Calculated properties

Ag3Zn [I4/mmm, tetragonal] was studied in r²SCAN, where its average volume per atom equals 16.5 Å³/atom. Within PBEsol, B2AlP2As [I-4m2] is found to have a minimum optical phonon frequency ω_min at the Γ point (imaginary modes negative) of 143.0 1/cm. Within r²SCAN, BaZnOTe [P63mc, hexagonal] is found to have a density of 5.550 g/cm^3, an avg. NN distance rNN of 2.269 Å, an a-axis length of 4.322 Å, a lattice parameter c of 12.81 Å and a mean distance between the tellurium site and the 3 closest atoms of 2.702 Å. InPbTe [C2/m] was studied in HISS, where its computed band gap Eg equals 0.00 eV. SrRuZnH6 [R3m, rhombohedral] was studied in OFR2, where its hole eff. mass (directional harmonic avg.) equals 6.340 m₀. Within optB86b-vdW, Pt5Al [P-62m, hexagonal] (same cell size and shape as Pt5In) is found to have a near-Fermi-level density of states (DOS, window half-width ≈ 0.2 eV) of 1.080 states/eV per atom. Ba2ScNaO4 [P4/mmm, tetragonal] was studied in LDA, where its computed band gap Eg equals 0.83 eV. Within HSE06, PbZn3Se2Te2 [Amm2, orthorhombic] (same cell size and shape as PbCd3Se2Te2) is found to have a computed band gap Eg of 1.50 eV. SnGe2SiSe8 [P-4] was studied in MACE-MPA-0 (machine-learned potential), where its minimum optical phonon frequency ω_min at the Γ point (imaginary modes negative) equals 25.08 1/cm. Mo2Ga2C [P63/mmc, hexagonal] was studied in BEEF-vdW, where its ΔHf equals -0.16 eV per atom. Within HSE06, RbBe3ZnPAs2 [Pmm2, orthorhombic] is found to have a ΔHf of -0.34 eV per atom. La2TlTe [Cmcm] was studied in LDA, where its near-Fermi-level density of states (DOS, window half-width ≈ 0.2 eV) equals 0.773 states/eV per atom.